Simulation summary

According to DFT (r2SCAN), a Ti atom (bonded to 4 N at 2.02 to 2.20 Å and 2 O at 2.07 to 2.23 Å; 2.2 Å from the defect's centre; in the electrode's outer plane) at an N vacancy (in the electrode's outer plane) in a stack of amorphous HfO2 layer between (001)-oriented TiN electrodes with an additional 5.2 oxygen atoms per square nanometre (remark: one small model of the interface; the stack has a lower, rebuilt form; atoms move off their sites) has a Bader charge of Ti (ground state) of 2.04 e.

According to r2SCAN on r2SCAN+rVV10 geometries, a Ti atom (in Cl3Ti; bonded to 3 Cl, and to 2 O of the surface) of the adsorbed product of the step O-H* + TiCl4 → O-TiCl3* + HCl on hydroxylated anatase TiO2(001), with 4.7 terminal OH per nm² (coverage 0.78 per nm²) (remark: the real surface's full reconstruction is left out; the product may have lower forms) has a Bader charge of Ti (ground state) of 2.13 e.

According to r2SCAN on r2SCAN+rVV10 geometries, a surface Ti atom (bonded to 8 Si, and to S of the adsorbate; level with the adsorbate-free surface's top heavy atom) beside intact adsorbed H2S on TiSi2(001) (Strukturbericht C54, clean surface) (coverage 0.64 per nm²) (remark: the thin slab distorts; the surface is metastable, as it has a lower form; at best metastable, as a reacted form is lower) has a Bader charge of Ti (ground state) of 1.27 e and a Bader charge of Ti (with the core hole, counting its charge) of 0.86 e.

At the r2SCAN on r2SCAN+rVV10 geometries level, a surface Ti atom (bonded to 5 N, and to O of the adsorbate; 0.1 Å below the adsorbate-free surface's top heavy atom; one of 4 alike) beside intact adsorbed Mo(CO)6 on pristine TiN(100) (coverage 0.86 per nm²) shows a Bader charge of Ti (ground state) of 1.88 e, a Bader charge of Ti (with the core hole, counting its charge) of 1.50 e and a range of the initial-state Ti 2p3/2 shifts over the like atoms (highest less lowest) of 0.08 eV.